DFT results

Q: What does r2SCAN meta-GGA give for Ir3GaC [Pm-3m]?
A: The cell volume per atom is 13.4 Å^3/atom.

Task: estimate the r2SCAN meta-GGA result for ordered Zr0.5Ti0.5Pt5 [C2/m].
Answer: cell volume per atom 15.6 Å^3/atom